{"formula": "clean (110) surface of tungsten", "case": "surface W atom (bonded to H and 10 W, and to C and Al of the adsorbate; 0.1 Å above the adsorbate-free surface's top heavy atom) beside reacted AlMe3 (split into CH3Al (on W) and 2 × CH3 (on W)), coverage = 0.88/nm2", "xc": "PBEsol ΔSCF on r²SCAN+rVV10 geometries", "remark": "its lab check passed, but had no case like this; other products may be lower", "core-level W 4f7/2 binding energy (from the Fermi level, calibrated to one measured line) [eV]": 31.34, "core-level W 4f7/2 binding-energy shift (relative to the substrate's own line) [eV]": -0.05}
{"formula": "Cu₂O(100) with bridging OH at an areal density of 5.6/nm², standing in for copper's native oxide", "case": "reaction O-H* + CoCp2 → O-Co(C5H5)* + CpH (CoCp2 = bis(cyclopentadienyl)cobalt), 10 Pa gas pressure, 1.43 nm² cell", "xc": "transition-state theory on rev-vdW-DF2//r²SCAN+rVV10", "remark": "this method missed its lab check on sticking probabilities; a spin crossing wasn't calculated", "Arrhenius activation energy of the reaction from the adsorbed state (250 °C) [eV]": 1.18, "log10 of the rate constant of the reaction from the adsorbed state in s⁻¹ (250 °C)": 0.2, "log10 of the reverse rate constant in s⁻¹ (250 °C)": 8.6, "log10 of the reaction probability per collision (250 °C)": -11.8}
{"formula": "zinc-blende ZnSe", "sg": "F-43m", "case": "interstitial P", "xc": "r²SCAN with HSE06 band edges + a polaron self-interaction correction", "remark": "a lower state may be missing; a charge may not be stable", "zero phonon line (electron capture at charge 0) [eV]": 0.77, "relaxation energy (electron capture at charge 0) [eV]": 0.37, "mean phonon energy (electron capture at charge 0) [meV]": 26, "lower bound on the Huang Rhys factor (electron capture at charge 0)": 14.6, "classical barrier to nonradiative capture (electron capture at charge 0) [eV]": 0.11, "emission width at 300 K (electron capture at charge 0) [eV]": 0.34}
{"formula": "monoclinic HfO₂", "sg": "P2₁/c", "case": "Li-on-Hf substitution, M_tot = 0 μ_B at q = -1, M_tot = 1 μ_B at q = -2, metastable state at q = -2", "xc": "r2SCAN", "remark": "one charge is never the lowest (negative U); from an extrapolated curve; such values missed their lab check", "relaxation energy (charge -1, from the geometry of charge -2) [eV]": 2.18}
{"formula": "Mo/N-terminated β-Mo₂N(001) with adsorbed Mo(NH₃)F₅", "xc": "rev-vdW-DF2", "shortest bond from adsorbate Mo to surface Mo [Å]": 2.80, "shortest bond from adsorbate F to surface Mo [Å]": 2.09, "longest Mo-F bond length within the adsorbate [Å]": 2.08, "Mo-N bond length within the adsorbate [Å]": 2.26}
{"formula": "wz-GaN with a cation-site B concentration of 4.17%", "case": "biaxially strained (+3%) (0001) film, single Ga₄₆B₂N₄₈ SQS, coherent polarization reversal through the layered hexagonal phase", "xc": "HSE06 on r²SCAN+rVV10 geometries", "calculated band gap (at the transition state) [eV]": 2.97}
{"formula": "Mn substituting for Ti at the coherent interface of C54 TiSi2(001) with O-terminated α-quartz SiO2(0001)", "case": "one solute atom per 0.59 nm², matched at 1:1 surface cells, rotated by 0.1°, SiO2 strained by -2.9% and -3.4%, with a the shortest axis and c the longest", "xc": "PBEsol", "remark": "not checked against measurements; an idealized interface, with no sites tried inside the SiO2", "segregation energy from a substitutional site in bulk TiSi2 (negative if bound) (most stable site) [eV]": -0.19}
{"formula": "elementary step CHCHO* + * → C₂H₂* + O* on Mo(111)", "xc": "harmonic transition-state theory on optB88-vdW//rev-vdW-DF2", "remark": "the same calculation in rev-vdW-DF2 missed its lab check on barriers", "log10 of the forward rate constant in s⁻¹ (200 °C)": 5.4, "log10 of the forward rate constant in s⁻¹ (300 °C)": 6.6, "log10 of the forward rate constant in s⁻¹ (400 °C)": 7.5, "log10 of the backward rate constant in s⁻¹ (300 °C, per site at unit coverages)": -2.9}
{"formula": "the gas-phase reaction AuCl(vtms) → AuCl + SiMe3(vinyl)", "case": "vtms: vinyltrimethylsilane", "xc": "a collision-limit estimate on ωB97M(2)//PBE0-D3(BJ)", "remark": "not checked against measurements", "log10 of an upper bound on the high-pressure rate constant in s⁻¹ (200 °C)": -5.9, "log10 of an upper bound on the high-pressure rate constant in s⁻¹ (300 °C)": -1.6, "log10 of an upper bound on the high-pressure rate constant in s⁻¹ (400 °C)": 1.3}
{"formula": "adsorbed CHCC on Si-terminated TaSi₂(10-12)", "xc": "r²SCAN+rVV10//rev-vdW-DF2", "remark": "the same calculation in rev-vdW-DF2 missed its lab check; the surface itself rearranges", "formation energy (against CH4(g) and H2(g)) [eV]": 4.07}
{"formula": "a (001) superlattice of rutile TiO2 and SnO2", "case": "1 and 1 cation planes in turn, stress-free, space group Cmm2, the ideal rutile cell's axes a ≤ b, single domain at 0 K and fixed strain", "xc": "r²SCAN+rVV10 with PBEsol's Born charges and ε∞", "remark": "this method missed its lab check; seems to include a switch that may be irreversible; the cell is polar, so this may be a frozen ferroelectric's response; undoped rutile TiO2 comes out much too soft", "permittivity between fields of ±1 MV/cm (normal to the layers)": 268, "polarization induced by 1 MV/cm (normal to the layers, in the stiffer sense) [μC/cm²]": 4.36, "energy density stored at 1 MV/cm (normal to the layers, in the stiffer sense) [J/cm³]": 2.07, "polarization induced by 1 MV/cm (normal to the layers, in the softer sense) [μC/cm²]": 42.93, "energy density stored at 1 MV/cm (normal to the layers, in the softer sense) [J/cm³]": 2.13}
{"formula": "a-InZnO (In:Zn = 1:5)", "case": "Zn atom (bonded to 4 O; 2.62 Å from the defect) at interstitial H (charge -1; as a hydroxyl; nearest metals Zn at 2.4 Å, Zn at 2.5 Å, Zn at 2.5 Å, Zn at 2.6 Å and Zn at 2.7 Å)", "xc": "r2SCAN", "remark": "not checked against measurements; a learned potential made the glass; metals trap two of the electrons, and in HSE06 such forms are almost never as stable as charge +1; includes a lasting rearrangement of the glass; without the cell's charged background, about 0.2 eV higher per unit of positive charge; with the core hole its sign may differ", "initial-state Zn 1s binding-energy shift (relative to its element's mean in the defect-free film) [eV]": 0.05, "initial-state Zn 1s binding-energy shift (relative to the same atom without the defect) [eV]": 0.19}
{"formula": "a-InGaO (In:Ga = 3:1)", "case": "O atom (bonded to 4 In; 3.99 Å from the defect) at an O vacancy holding two H (charge 0; as two H on metals; the missing O was bonded to 1 In and 2 Ga; nearest metals Ga at 1.9 Å, Ga at 2.0 Å, In at 2.3 Å, In at 3.2 Å and Ga at 3.2 Å)", "xc": "LAK on r²SCAN geometries", "remark": "such values missed their lab check; a learned potential made the glass", "quadrupole coupling C_Q of ¹⁷O [MHz]": 1.48}
{"formula": "a-InZnO (In:Zn = 1:3)", "case": "O atom (bonded to 4 Zn; 3.67 Å from the defect) at interstitial H (charge -1; as a hydroxyl; nearest metals In at 2.4 Å, Zn at 2.5 Å, Zn at 2.6 Å, Zn at 2.8 Å and Zn at 2.9 Å)", "xc": "r2SCAN", "remark": "such values missed their lab check; a learned potential made the glass; it may ionize in a larger cell; metals trap two of the electrons, and in HSE06 such forms are almost never as stable as charge +1; includes a lasting rearrangement of the glass", "quadrupole coupling C_Q of ¹⁷O [MHz]": -1.70, "field-gradient asymmetry η": 0.19}
{"formula": "clean (0001) surface of ruthenium", "case": "Si atom (in C2H6Si; bonded to 2 C, and to 3 Ru of the surface) of the adsorbed product of the step SiMe3* → SiMe2* + Me* (earlier: SiMe3(NMe2) dissociates at its bond to NMe2), coverage = 0.99/nm2", "xc": "r²SCAN+rVV10", "remark": "the product may have lower forms", "shortest bond length Si-C [Å]": 1.89, "longest bond length Si-C [Å]": 1.93, "shortest bond length Si-Ru (to the surface) [Å]": 2.37, "longest bond length Si-Ru (to the surface) [Å]": 2.64, "height above the adsorbate-free surface's top heavy atom [Å]": 1.9}
{"formula": "the aqueous cleavage of the Hf-O bond of Hf(OH)3-OHf(OH)3 (a cluster model of HfO2) by HF2⁻ with NH4⁺", "case": "3 further explicit waters, etchant at 1 mol/L, its parts already together, an alternative to the lowest path found, a path on which the metal first binds the new group", "xc": "r²SCAN-D4/SMD//B3LYP-D4", "remark": "this method missed its lab check; the metal has fewer neighbors than in many solids, so may react far more easily than its film; the metal may hold too few waters; ωB97M-V's barriers on metals are below measured ones; forms with a further bridge, which can be much lower, were left out", "Gibbs energy barrier at 25 °C (largest rise from the reactants or any minimum reached first) [kJ/mol]": 83.2}
{"formula": "gaseous InC4H12NO in the saturated vapor over solid In2(C2H6NO)2(Me)4 (C2H6NO has SMILES CN(C)[O-])", "case": "molecular crystal, sp. gr. P21/c, Z(primitive) = 2, assumed isotypic with the Ga analogue", "xc": "r²SCAN+rVV10//rev-vdW-DF2", "remark": "the same calculation in rev-vdW-DF2 missed its lab check on differences between like compounds; melting and decomposition are ignored; the real compound may be bridged, and far less volatile", "mole fraction (at the temperature where the vapor pressure is 1 Torr)": 8.9e-05}
{"formula": "gaseous WF6(PMe3)", "case": "name: hexafluoro(trimethylphosphine)tungsten", "xc": "ωB97X-D3(BJ)", "shortest W-F distance (center to ligand) [Å]": 1.867, "longest W-F distance (center to ligand) [Å]": 1.896, "W-P distance [Å]": 2.577, "smallest F-W-F angle [degrees]": 78, "largest F-W-F angle [degrees]": 150, "smallest F-W-P angle [degrees]": 72}
{"formula": "orthorhombic TiSi₂", "sg": "Fddd", "case": "Cl substituting for Ti in an off-center position, a shortest, b intermediate, c longest", "xc": "PBEsol", "remark": "not checked against measurements", "formation energy relative to that of Cl's most stable site (extreme Ti-rich limit, where a native defect costs no energy) [eV]": 5.18, "formation energy relative to that of Cl's most stable site (extreme Si-rich limit, where a native defect costs no energy) [eV]": 0.00, "formation energy relative to that of Cl's most stable site (chemical potentials midway between their two extremes) [eV]": 2.53}
{"formula": "the aqueous reaction H2O2 + SiH3(GeH3) → H2O + SiH3(OGeH3)", "case": "undissociated molecules at 1 mol/L in pure water, no explicit solvent", "xc": "ωB97M-V/SMD//B3LYP-D4", "remark": "checked against only a few measurements", "Gibbs energy of reaction at 25 °C [kJ/mol]": -427.3, "electronic energy of reaction [kJ/mol]": -441.3}
{"formula": "aqueous cleavage of the Si-Cl bond of Si(OSiH3)3-Cl (a cluster model of SiO2 with leftover Cl) by water (helped by HF)", "case": "3 additional explicit water molecules, 1 M etchant, associative mechanism", "xc": "ωB97M-V/SMD//B3LYP-D4", "remark": "this method missed its lab check", "Gibbs energy barrier at 25 °C (largest rise from the reactants or any minimum reached first) [kJ/mol]": 54.1, "log10 of the Eyring rate per bond in s⁻¹ (25 °C, 1 mol/L of etchant)": 3.3, "log10 of the second-order Eyring rate constant per bond in L mol⁻¹ s⁻¹ (25 °C, dilute limit)": 3.3}
{"formula": "Si₂₇C₁₈O₄₅H₅₄ supercell representing low-k OSG (SiCOH) with 2 terminal methyls per 3 Si", "case": "reaction Si-O + HCl → Si-Cl + H-O of one molecule with one Si-O bond, at one 1.62 Å bond picked as typical, with the attacked Si bonded to 3 O and 1 C, and the leaving O to 2 Si at an angle of 150° to the bond, before the molecule comes", "xc": "r²SCAN+rVV10", "remark": "the glass is a bond-switching model", "Bader charge of the attacked Si [e]": 3.16, "Bader charge of the leaving O [e]": -1.64}
{"formula": "Y_Zr–V_O complex at the 180° (010) domain wall in orthorhombic Pca2_1 ZrO₂", "case": "wall: locally Pbca with tetragonal pattern reversed and polar layers in register, charge: +1, defect positions: (0, 0, 0) and (0.25, -0.25, -0.25) in nonpolar parent cell, site: O (CN 3), wall area per complex: 54 Å², wall motion: O crosses cation plane", "xc": "r²SCAN on r²SCAN+rVV10 geometries", "remark": "not checked against measurements", "barrier for the same area of wall without the defect [eV]": 0.688}
{"formula": "reactant complex of the gas-phase reaction SiCl(CH3)3 + Si(O)(OSiH3)2 → Si(CH3)3(OSiCl(OSiH3)2)", "case": "singlet; second reactant: a molecular model of a silanone, which is an Si=O; surface modeled: silica", "xc": "r²SCAN-D4//ωB97X-D3(BJ)", "remark": "not checked against measurements", "enthalpy at 298 K relative to the separated reactants [kJ/mol]": -63.0}
{"formula": "the gas-phase dissociative electron attachment e⁻ + SiCl3(dmae) → SiCl3 + dmae⁻", "case": "dmae: 2-dimethylaminoethoxo", "xc": "B2GP-PLYP-D3(BJ)//ωB97X-D3(BJ)", "remark": "not checked against measurements", "thermochemical threshold energy at 0 K [eV]": 3.33}
{"formula": "gas-phase reaction LaCp2(NHMe) → LaCp2 + NHMe", "xc": "PBE0-D3(BJ)", "remark": "not checked against measurements", "bond dissociation enthalpy at 298 K [kJ/mol]": 344.9, "reaction entropy at 298 K and 1 bar [J/(mol K)]": 151}
{"formula": "a free-standing (100) film of 8 cation layers cut from antipolar orthorhombic (Pbca) Hf0.5Zr0.5O2", "case": "indexed on a 10.0 × 5.2 × 5.1 Å cell, Hf and Zr in alternate planes, bare", "xc": "HSE06 on r²SCAN+rVV10 geometries", "remark": "this method missed its lab check; the k-mesh can miss a band edge", "ionisation energy (from the bulk band edge, mean of both faces) [eV]": 8.57}
{"formula": "amorphous InGaZnO_x (In/Ga/Zn molar ratio 1/3/6)", "case": "O atom (bonded to 3 Ga; 3.78 Å from the defect) at interstitial H (charge -1; as a hydroxyl; nearest metals Zn at 2.5 Å, Zn at 2.5 Å, Zn at 2.6 Å, Zn at 2.8 Å and Zn at 3.0 Å)", "xc": "HSE06 on r²SCAN geometries", "remark": "such values missed their lab check; a learned potential made the glass; it may ionize in a larger cell; metals trap two of the electrons, and in HSE06 such forms are almost never as stable as charge +1", "quadrupole coupling C_Q of ¹⁷O [MHz]": 5.96}
{"formula": "3C-SiC", "sg": "F-43m", "case": "Mg at an interstitial site, in the q = +2 charge state", "xc": "HSE06", "distance from Mg to C (the 4 nearest C) [Å]": 1.94, "stretching force constant between Mg and C (the 4 nearest C) [eV/Å²]": 12.6, "distance from Mg to Si (the 6 nearest Si) [Å]": 2.34, "stretching force constant between Mg and Si (the 6 nearest Si) [eV/Å²]": 9.5}
{"formula": "the gas-phase dissociative electron attachment e⁻ + YHCl2 → YCl2 + H⁻", "xc": "CCSD(T)//ωB97X-D3(BJ)", "remark": "not checked against measurements", "thermochemical threshold energy at 0 K [eV]": 2.30}
{"formula": "isolated neutral Nb–Sn diatomic system", "case": "lowest-lying state found, unrestricted orbitals", "xc": "scalar-relativistic CCSD(T)", "remark": "unlike r2SCAN's", "net number of unpaired spins (1.3 Å apart)": 1, "net number of unpaired spins (2.4 Å apart)": 5}
{"formula": "TiOsGe", "sg": "Ima2", "case": "r2SCAN structure, axes c < a < b", "xc": "r2SCAN", "ballistic conductance per area (across the (001) plane) [×10¹⁵ S/m²]": 0.118, "ballistic conductance per area (across the (100) plane) [×10¹⁵ S/m²]": 0.205, "ballistic conductance per area (across the (010) plane) [×10¹⁵ S/m²]": 0.102, "ballistic conductance per area (across the (110) plane) [×10¹⁵ S/m²]": 0.192, "ballistic conductance per area (across the (101) plane) [×10¹⁵ S/m²]": 0.169, "ballistic conductance per area (across the (011) plane) [×10¹⁵ S/m²]": 0.121}